Within optB88-vdW, trigonal ordered HfSeTe0.75S0.25 (P3m1, trigonal) is found to have a theoretical electronic band gap of 0.00 eV.
monoclinic ordered W0.5Mo0.5 (001) (P2_1/m, monoclinic) (slab thickness = 15.4 Å) was studied in PET-OMAD-S (machine-learned potential), where its specific surface energy equals 3.62 J m-2.
Within HSE06@PBE, alpha-RbC2N3 is found to have a theoretical maximum gap around the Fermi energy of 5.800 eV and a theoretical E_LUMO − E_HOMO of 5.800 eV.
Within PBEsol+D3(BJ), phosphorus on the sulfur site (site 3 of 4) in 8H-ZnS (12.5% P doping) is found to have a theoretical maximum gap around the Fermi energy of 0.864 eV and a theoretical E_LUMO − E_HOMO of 0.000 eV. Measurements on undoped ZnS (8H, P63mc) find a band gap of 3.83 eV.
Within GGA-PBE, copper on the platinum site in orthorhombic Pt1 Si1 Zr1 (Pnma, orthorhombic) (1/8 substitution) is found to have a substitutional energy of 1.59 eV.
Within MACE-MPA-0 (machine-learned potential), tetragonal Ba4 O12 Sb1 Sc1 Ta2 (P4/mmm, tetragonal) is found to have an incompressibility of 119 GPa.
Calcium on the potassium site in tetragonal H4 K2 Pt1 (I4/mmm, tetragonal) (1/8 substitution) was studied in mBJ, where its theoretical maximum gap around the Fermi energy equals 3.361 eV and its theoretical E_LUMO − E_HOMO equals 0.000 eV.
A neutral gallium-site vacancy (site 3 of 3) in rhombohedral ordered Ga0.6Al0.4As (R3m, rhombohedral) (supercell size: 40 atoms) was studied in r2SCAN meta-GGA (remark: doubtful: the moment doesn't fit the electron count, so bands are partly filled on this k-mesh), where its total spin moment m_s of the cell equals 0.663 Bohr magnetons and its max. atomic spin moment m_s equals 0.155 Bohr magnetons.